Relaxed structures from a DFT study of interstitial Hf at the Frank partial of interstitial type in Si (Fd-3m)

They can include metastable forms and reference structures, such as a clean host or a free molecule. Learned potentials proposed many of the starting structures, and made any amorphous part.

The defect in the dipole's cell (HfSi624, charge +1, net moment 1 μB), relaxed in r2SCAN:
625
Lattice="20.0514 -20.3168 -0.0005 20.2121 20.3168 -0.0013 0 0 15.3992" pbc="T T T"
Si 25.357 -12.406 0.018
Si 18.643 -9.765 0.016
Si 14.139 -9.127 0.001
Si 20.889 -9.03 0.036
Si 14.143 -6.744 0.04
Si 28.012 3.141 0.038
Si 25.567 6.82 0.02
Si 18.803 9.02 0.036
Si 21.05 9.772 0.013
Si 14.338 12.392 0.02
Si 25.37 -10.066 0.054
Si 27.655 -9.546 0.098
Si 27.649 -7.169 0.11
Si 20.9 -6.686 0.075
Si 29.924 -6.628 0.111
Si 23.173 -6.023 0.093
Si 16.376 -5.886 0.064
Si 29.949 -4.253 0.129
Si 23.192 -3.662 0.132
Si 16.383 -3.51 0.115
Si 25.466 -3 0.148
Si 11.799 -2.802 0.118
Si 18.66 -2.737 0.123
Si 21.043 2.747 0.121
Si 23.323 3.532 0.108
Si 16.457 3.603 0.135
Si 23.341 5.917 0.059
Si 16.501 5.978 0.096
Si 9.781 6.553 0.129
Si 18.78 6.669 0.074
Si 12.047 7.13 0.115
Si 12.044 9.508 0.098
Si 14.326 10.048 0.056
Si 25.329 -0.617 0.236
Si 18.707 -0.366 0.186
Si 20.979 0.375 0.184
Si 14.17 2.893 0.164
Si 9.759 4.158 0.174
Si 14.175 0.474 0.276
Si 11.913 -0.291 0.424
Si 27.558 -0.026 0.403
Si 8.293 -1.331 1.471
Si 31.457 1.403 1.544
Si 6.005 -1.131 1.597
Si 35.838 -1.949 1.746
Si 33.721 -1.128 1.672
Si 5.947 1.129 1.655
Si 33.73 1.14 1.66
Si 3.836 1.956 1.742
Si 37.804 1.984 1.744
Si 22.078 18.352 1.735
Si 19.738 -19.146 1.757
Si 17.562 -15.991 1.842
Si 6.382 -4.754 1.84
Si 8.501 -3.624 1.84
Si 31.207 3.76 1.824
Si 33.347 4.831 1.844
Si 22.125 16.012 1.836
Si 19.929 19.16 1.756
Si 24.117 -16.063 1.871
Si 19.757 -15.205 1.858
Si 26.443 -13.259 1.943
Si 13.1 -13.158 1.868
Si 19.754 -12.875 1.899
Si 15.285 -12.21 1.889
Si 21.988 -12.154 1.919
Si 15.281 -9.853 1.925
Si 10.821 -9.535 1.889
Si 17.508 -9.012 1.946
Si 10.858 -7.164 1.886
Si 33.329 -4.744 1.901
Si 35.621 -4.252 1.873
Si 6.362 4.734 1.899
Si 26.743 6.129 1.95
Si 28.87 7.286 1.875
Si 22.2 9.035 1.941
Si 28.891 9.652 1.887
Si 24.424 9.902 1.919
Si 17.706 12.153 1.919
Si 24.431 12.259 1.884
Si 19.939 12.884 1.896
Si 13.253 13.245 1.945
Si 26.612 13.239 1.864
Si 19.933 15.216 1.855
Si 28.742 -10.456 2.028
Si 22.004 -9.822 1.959
Si 24.281 -9.208 1.983
Si 31.007 -7.526 2.037
Si 24.293 -6.85 2.017
Si 17.518 -6.652 1.987
Si 26.577 -6.25 2.042
Si 12.983 -6.012 1.97
Si 19.778 -5.888 2.005
Si 12.967 -3.581 2.034
Si 19.805 -3.524 2.045
Si 15.229 -2.73 2.047
Hf 28.845 1.498 1.983
Si 24.495 2.737 2.025
Si 19.89 3.529 2.041
Si 26.723 3.712 1.982
Si 19.924 5.893 2.001
Si 13.114 6.2 2.044
Si 22.186 6.672 1.979
Si 15.393 6.823 2.018
Si 8.697 7.484 2.039
Si 15.414 9.186 1.984
Si 17.688 9.817 1.958
Si 10.961 10.418 2.027
Si 26.596 -3.851 2.075
Si 28.919 -3.367 2.11
Si 22.09 -2.804 2.062
Si 22.107 -0.421 2.121
Si 17.57 0.423 2.12
Si 17.601 2.798 2.062
Si 10.794 3.154 2.134
Si 13.075 3.795 2.08
Si 15.304 -0.337 2.174
Si 24.373 0.326 2.166
Si 10.875 0.719 2.425
Si 28.909 -1.061 2.616
Si 8.821 -0.064 3.334
Si 30.884 0.057 3.441
Si 5.026 -1.919 3.544
Si 32.563 -1.605 3.609
Si 7.146 1.598 3.575
Si 34.666 1.964 3.606
Si 20.749 -18.343 3.688
Si 2.87 -1.155 3.65
Si 36.83 -1.143 3.675
Si 2.835 1.156 3.667
Si 36.813 1.172 3.664
Si 18.918 18.355 3.686
Si 20.83 -16.002 3.779
Si 23.048 -15.267 3.799
Si 16.479 -15.215 3.774
Si 23.078 -12.955 3.842
Si 16.439 -12.895 3.813
Si 18.651 -12.097 3.829
Si 11.976 -10.174 3.818
Si 7.572 -7.676 3.797
Si 9.708 -6.519 3.803
Si 5.177 -4.207 3.756
Si 9.725 -4.133 3.789
Si 32.243 -3.896 3.825
Si 7.446 3.88 3.82
Si 30.005 4.33 3.783
Si 34.52 4.256 3.768
Si 30.037 6.691 3.798
Si 32.166 7.793 3.8
Si 25.584 9.205 3.849
Si 27.741 10.28 3.817
Si 21.052 12.113 3.824
Si 23.261 12.928 3.806
Si 16.615 12.956 3.842
Si 23.222 15.249 3.766
Si 16.641 15.27 3.801
Si 18.856 16.012 3.777
Si 25.359 -12.405 3.87
Si 25.372 -10.064 3.907
Si 18.649 -9.759 3.869
Si 14.134 -9.133 3.855
Si 20.896 -9.02 3.888
Si 14.141 -6.748 3.893
Si 20.913 -6.673 3.926
Si 23.19 -6 3.945
Si 16.374 -5.888 3.916
Si 27.948 3.074 3.944
Si 23.333 3.526 3.944
Si 23.345 5.913 3.902
Si 16.502 5.978 3.946
Si 18.781 6.669 3.923
Si 25.573 6.812 3.883
Si 18.803 9.02 3.886
Si 21.05 9.772 3.863
Si 14.326 10.049 3.907
Si 14.338 12.393 3.873
Si 27.658 -9.543 3.951
Si 27.655 -7.165 3.968
Si 29.931 -6.621 3.991
Si 29.943 -4.244 4.049
Si 23.223 -3.631 3.981
Si 16.383 -3.511 3.966
Si 25.505 -2.942 4.011
Si 11.799 -2.802 3.969
Si 18.659 -2.738 3.975
Si 18.706 -0.366 4.039
Si 20.979 0.374 4.037
Si 21.048 2.746 3.966
Si 14.17 2.893 4.014
Si 16.457 3.603 3.985
Si 9.759 4.159 4.025
Si 9.781 6.553 3.979
Si 12.047 7.13 3.967
Si 12.044 9.508 3.951
Si 25.498 -0.539 4.103
Si 14.175 0.474 4.127
Si 11.913 -0.291 4.275
Si 27.776 0.076 4.276
Si 8.29 -1.33 5.322
Si 6.002 -1.13 5.448
Si 31.398 1.38 5.385
Si 33.734 -1.107 5.548
Si 5.944 1.13 5.506
Si 33.681 1.156 5.496
Si 19.741 -19.146 5.611
Si 35.841 -1.948 5.605
Si 3.833 1.956 5.594
Si 37.809 1.984 5.602
Si 22.076 18.353 5.585
Si 19.928 19.16 5.608
Si 24.117 -16.064 5.721
Si 17.564 -15.99 5.694
Si 19.759 -15.202 5.709
Si 13.093 -13.181 5.724
Si 15.276 -12.217 5.743
Si 10.814 -9.548 5.743
Si 10.856 -7.173 5.738
Si 6.38 -4.752 5.691
Si 35.622 -4.249 5.724
Si 8.499 -3.623 5.69
Si 31.187 3.688 5.682
Si 6.362 4.734 5.749
Si 33.311 4.808 5.696
Si 28.848 7.248 5.738
Si 28.889 9.624 5.74
Si 24.429 12.259 5.735
Si 19.939 12.884 5.746
Si 26.61 13.241 5.716
Si 19.932 15.216 5.706
Si 22.124 16.013 5.685
Si 26.444 -13.259 5.794
Si 19.758 -12.872 5.75
Si 21.992 -12.149 5.77
Si 15.279 -9.86 5.777
Si 22.011 -9.815 5.81
Si 24.287 -9.195 5.834
Si 17.507 -9.013 5.797
Si 17.52 -6.652 5.837
Si 12.979 -6.017 5.821
Si 33.329 -4.739 5.757
Si 19.925 5.893 5.849
Si 26.731 6.07 5.808
Si 22.189 6.668 5.825
Si 22.201 9.032 5.789
Si 15.414 9.186 5.834
Si 17.688 9.817 5.808
Si 24.423 9.903 5.771
Si 17.706 12.153 5.769
Si 13.254 13.249 5.799
Si 28.744 -10.456 5.88
Si 31.01 -7.53 5.902
Si 24.306 -6.833 5.868
Si 26.588 -6.222 5.893
Si 19.782 -5.884 5.855
Si 26.62 -3.816 5.928
Si 12.966 -3.584 5.884
Si 19.811 -3.521 5.895
Si 22.099 -2.798 5.91
Si 15.227 -2.732 5.898
Si 24.478 2.732 5.874
Si 17.604 2.798 5.911
Si 19.895 3.529 5.888
Si 26.727 3.625 5.891
Si 13.075 3.795 5.93
Si 13.114 6.199 5.894
Si 15.394 6.823 5.868
Si 8.697 7.484 5.89
Si 10.962 10.415 5.885
Si 28.902 -3.188 5.99
Si 22.131 -0.419 5.96
Si 15.303 -0.338 6.024
Si 24.405 0.333 6.004
Si 17.569 0.422 5.97
Si 10.794 3.154 5.984
Si 28.827 -0.759 6.304
Si 10.874 0.719 6.274
Si 8.82 -0.062 7.183
Si 30.852 0.082 7.229
Si 5.022 -1.916 7.395
Si 7.145 1.598 7.425
Si 34.649 1.95 7.441
Si 20.747 -18.342 7.543
Si 32.525 -1.585 7.461
Si 2.865 -1.155 7.503
Si 36.833 -1.141 7.531
Si 2.833 1.157 7.52
Si 36.801 1.173 7.516
Si 18.919 18.355 7.539
Si 20.832 -16.001 7.629
Si 23.049 -15.266 7.649
Si 16.469 -15.22 7.622
Si 5.174 -4.204 7.606
Si 9.724 -4.135 7.638
Si 29.969 4.189 7.635
Si 34.511 4.244 7.611
Si 32.129 7.741 7.648
Si 27.783 12.636 7.643
Si 23.22 15.251 7.615
Si 18.856 16.012 7.627
Si 23.081 -12.953 7.691
Si 16.438 -12.898 7.662
Si 25.361 -12.401 7.719
Si 18.651 -12.095 7.678
Si 11.959 -10.212 7.667
Si 18.653 -9.755 7.718
Si 14.12 -9.152 7.704
Si 20.901 -9.012 7.737
Si 14.135 -6.761 7.741
Si 9.706 -6.522 7.652
Si 32.243 -3.877 7.675
Si 7.446 3.88 7.67
Si 29.995 6.582 7.65
Si 25.57 6.801 7.732
Si 18.803 9.019 7.735
Si 25.584 9.196 7.696
Si 21.05 9.77 7.712
Si 27.74 10.273 7.665
Si 21.051 12.113 7.674
Si 14.339 12.394 7.724
Si 23.259 12.931 7.654
Si 16.616 12.956 7.693
Si 16.642 15.27 7.652
Si 25.375 -10.059 7.756
Si 27.66 -9.535 7.799
Si 27.656 -7.155 7.815
Si 20.923 -6.662 7.775
Si 29.922 -6.583 7.832
Si 23.203 -5.978 7.794
Si 16.37 -5.894 7.765
Si 23.243 -3.602 7.832
Si 16.381 -3.515 7.815
Si 11.797 -2.803 7.819
Si 18.66 -2.739 7.823
Si 21.048 2.747 7.816
Si 27.914 2.822 7.81
Si 23.33 3.527 7.801
Si 16.459 3.603 7.834
Si 23.34 5.911 7.754
Si 16.502 5.978 7.795
Si 9.781 6.552 7.829
Si 18.781 6.668 7.772
Si 12.048 7.127 7.817
Si 12.046 9.504 7.803
Si 14.326 10.05 7.758
Si 29.935 -4.188 7.879
Si 25.53 -2.898 7.859
Si 18.712 -0.367 7.883
Si 20.99 0.374 7.878
Si 14.171 2.892 7.863
Si 9.759 4.158 7.875
Si 25.523 -0.474 7.967
Si 14.172 0.473 7.975
Si 11.911 -0.292 8.123
Si 27.783 0.294 8.134
Si 8.292 -1.329 9.17
Si 31.371 1.362 9.22
Si 6.004 -1.13 9.296
Si 33.659 1.153 9.337
Si 33.721 -1.109 9.391
Si 5.945 1.13 9.356
Si 3.834 1.956 9.445
Si 22.072 18.354 9.439
Si 19.731 -19.146 9.464
Si 17.562 -15.992 9.54
Si 6.38 -4.75 9.538
Si 8.499 -3.622 9.538
Si 35.83 -1.945 9.456
Si 37.795 1.982 9.455
Si 31.192 3.667 9.537
Si 33.309 4.799 9.543
Si 22.123 16.014 9.536
Si 19.922 19.16 9.463
Si 24.118 -16.063 9.571
Si 19.757 -15.202 9.557
Si 26.445 -13.259 9.642
Si 13.087 -13.191 9.568
Si 19.759 -12.872 9.598
Si 15.27 -12.22 9.588
Si 21.993 -12.147 9.618
Si 15.277 -9.864 9.624
Si 10.811 -9.555 9.589
Si 17.505 -9.014 9.645
Si 10.855 -7.178 9.585
Si 33.328 -4.735 9.602
Si 35.621 -4.247 9.574
Si 6.363 4.735 9.598
Si 28.842 7.234 9.581
Si 22.199 9.032 9.639
Si 28.889 9.614 9.585
Si 24.42 9.906 9.613
Si 17.706 12.153 9.62
Si 24.428 12.262 9.58
Si 19.939 12.884 9.596
Si 26.608 13.243 9.56
Si 13.252 13.254 9.647
Si 19.932 15.216 9.556
Si 28.744 -10.455 9.726
Si 22.013 -9.813 9.658
Si 24.288 -9.191 9.681
Si 31.006 -7.519 9.735
Si 24.308 -6.828 9.715
Si 17.519 -6.653 9.685
Si 26.588 -6.216 9.74
Si 12.978 -6.02 9.668
Si 19.781 -5.884 9.703
Si 12.965 -3.586 9.732
Si 19.811 -3.521 9.743
Si 15.226 -2.733 9.745
Si 24.477 2.744 9.738
Si 19.894 3.528 9.739
Si 26.735 3.613 9.719
Si 19.924 5.892 9.699
Si 26.726 6.059 9.659
Si 13.116 6.196 9.744
Si 22.186 6.667 9.677
Si 15.394 6.823 9.718
Si 8.698 7.485 9.738
Si 15.415 9.186 9.684
Si 17.689 9.817 9.658
Si 10.961 10.423 9.727
Si 26.622 -3.808 9.773
Si 28.9 -3.165 9.833
Si 22.098 -2.793 9.759
Si 22.121 -0.416 9.813
Si 17.568 0.422 9.813
Si 17.603 2.797 9.761
Si 10.795 3.153 9.833
Si 13.076 3.793 9.779
Si 15.302 -0.339 9.87
Si 24.386 0.346 9.857
Si 28.81 -0.718 10.146
Si 10.875 0.719 10.123
Si 8.821 -0.063 11.033
Si 30.839 0.092 11.09
Si 5.026 -1.918 11.244
Si 32.51 -1.579 11.308
Si 7.147 1.598 11.274
Si 34.621 1.945 11.29
Si 20.745 -18.342 11.391
Si 2.87 -1.155 11.351
Si 36.815 -1.141 11.387
Si 2.832 1.156 11.369
Si 36.779 1.172 11.369
Si 18.906 18.356 11.394
Si 20.83 -16.002 11.477
Si 23.048 -15.267 11.498
Si 16.472 -15.221 11.468
Si 23.08 -12.955 11.54
Si 16.439 -12.899 11.506
Si 18.651 -12.097 11.524
Si 11.959 -10.21 11.514
Si 9.706 -6.519 11.497
Si 5.175 -4.205 11.455
Si 9.725 -4.133 11.485
Si 32.244 -3.875 11.524
Si 7.446 3.88 11.519
Si 29.97 4.193 11.48
Si 34.515 4.242 11.456
Si 29.996 6.586 11.495
Si 32.13 7.744 11.492
Si 25.58 9.208 11.538
Si 27.738 10.281 11.503
Si 21.051 12.113 11.523
Si 27.782 12.641 11.487
Si 23.26 12.93 11.503
Si 16.615 12.957 11.543
Si 23.221 15.25 11.465
Si 16.641 15.272 11.501
Si 18.854 16.012 11.477
Si 25.359 -12.403 11.567
Si 25.373 -10.062 11.603
Si 18.652 -9.757 11.565
Si 27.659 -9.54 11.646
Si 14.12 -9.151 11.55
Si 20.9 -9.014 11.585
Si 14.134 -6.761 11.589
Si 20.92 -6.664 11.624
Si 23.198 -5.983 11.642
Si 16.368 -5.895 11.613
Si 23.337 5.914 11.608
Si 16.502 5.977 11.645
Si 18.781 6.668 11.622
Si 25.561 6.819 11.568
Si 18.803 9.019 11.585
Si 12.046 9.504 11.645
Si 21.05 9.771 11.562
Si 14.326 10.051 11.607
Si 14.338 12.396 11.572
Si 27.653 -7.16 11.658
Si 29.92 -6.591 11.669
Si 29.937 -4.2 11.705
Si 23.235 -3.607 11.681
Si 16.379 -3.516 11.663
Si 25.522 -2.905 11.703
Si 11.798 -2.802 11.667
Si 18.656 -2.74 11.67
Si 18.7 -0.368 11.73
Si 20.97 0.374 11.723
Si 21.044 2.748 11.671
Si 27.905 2.835 11.657
Si 14.171 2.891 11.713
Si 23.327 3.529 11.661
Si 16.458 3.602 11.683
Si 9.76 4.158 11.724
Si 9.781 6.552 11.678
Si 12.048 7.127 11.664
Si 25.502 -0.483 11.809
Si 14.176 0.473 11.825
Si 11.914 -0.291 11.973
Si 27.749 0.296 11.988
Si 8.293 -1.33 13.02
Si 6.005 -1.131 13.147
Si 31.329 1.376 13.104
Si 5.947 1.129 13.205
Si 33.621 1.156 13.191
Si 19.73 -19.146 13.312
Si 35.802 -1.939 13.313
Si 33.684 -1.106 13.252
Si 3.836 1.956 13.292
Si 37.793 1.983 13.298
Si 22.078 18.353 13.285
Si 19.93 19.16 13.306
Si 24.117 -16.063 13.42
Si 17.562 -15.992 13.388
Si 19.757 -15.204 13.406
Si 13.098 -13.177 13.409
Si 19.755 -12.874 13.446
Si 15.279 -12.215 13.433
Si 10.813 -9.543 13.434
Si 10.855 -7.17 13.431
Si 6.381 -4.752 13.388
Si 35.62 -4.245 13.422
Si 8.501 -3.623 13.388
Si 31.201 3.701 13.384
Si 6.362 4.734 13.447
Si 33.321 4.812 13.384
Si 28.844 7.264 13.418
Si 28.885 9.635 13.425
Si 24.429 12.261 13.431
Si 19.939 12.884 13.445
Si 26.611 13.241 13.41
Si 19.932 15.216 13.405
Si 22.125 16.012 13.385
Si 26.443 -13.26 13.491
Si 21.99 -12.152 13.467
Si 15.279 -9.859 13.471
Si 22.007 -9.819 13.507
Si 24.284 -9.201 13.529
Si 17.506 -9.014 13.492
Si 17.517 -6.653 13.533
Si 12.98 -6.016 13.517
Si 33.329 -4.734 13.45
Si 26.726 3.67 13.537
Si 26.719 6.096 13.492
Si 22.186 6.671 13.53
Si 22.199 9.035 13.49
Si 15.415 9.185 13.532
Si 17.689 9.817 13.508
Si 24.422 9.906 13.463
Si 17.707 12.152 13.468
Si 13.251 13.253 13.496
Si 28.743 -10.457 13.575
Si 31.007 -7.532 13.572
Si 24.298 -6.841 13.563
Si 26.582 -6.236 13.586
Si 19.777 -5.888 13.551
Si 26.609 -3.833 13.613
Si 12.966 -3.583 13.582
Si 19.803 -3.525 13.591
Si 22.088 -2.803 13.607
Si 15.228 -2.732 13.596
Si 24.481 2.739 13.598
Si 17.601 2.798 13.612
Si 19.891 3.529 13.591
Si 13.075 3.795 13.629
Si 19.924 5.893 13.551
Si 13.115 6.199 13.593
Si 15.394 6.822 13.567
Si 8.697 7.483 13.588
Si 10.961 10.414 13.57
Si 28.901 -3.224 13.658
Si 22.091 -0.422 13.654
Si 15.303 -0.338 13.723
Si 24.346 0.331 13.684
Si 17.569 0.422 13.667
Si 10.795 3.154 13.683
Si 28.767 -0.806 13.979
Si 10.876 0.719 13.973
Si 8.822 -0.064 14.883
Si 30.754 0.091 14.965
Si 5.027 -1.919 15.094
Si 7.148 1.598 15.124
Si 34.628 1.956 15.12
Si 20.75 -18.343 15.236
Si 32.466 -1.57 15.174
Si 2.871 -1.156 15.2
Si 36.832 -1.141 15.222
Si 2.836 1.156 15.216
Si 36.786 1.173 15.216
Si 18.919 18.355 15.235
Si 20.83 -16.002 15.327
Si 23.047 -15.268 15.348
Si 16.475 -15.22 15.32
Si 7.572 -7.675 15.34
Si 9.708 -6.519 15.349
Si 5.177 -4.207 15.305
Si 9.725 -4.133 15.336
Si 34.516 4.25 15.302
Si 30.036 4.393 15.308
Si 30.057 6.729 15.332
Si 32.18 7.813 15.336
Si 23.222 15.249 15.315
Si 16.64 15.271 15.348
Si 18.855 16.012 15.326
Si 23.077 -12.956 15.39
Si 16.435 -12.899 15.357
Si 18.647 -12.103 15.375
Si 11.982 -10.161 15.362
Si 32.245 -3.879 15.376
Si 7.446 3.88 15.369
Si 25.583 9.21 15.391
Si 27.742 10.281 15.356
Si 21.052 12.114 15.374
Si 23.262 12.928 15.354
Si 16.615 12.956 15.391
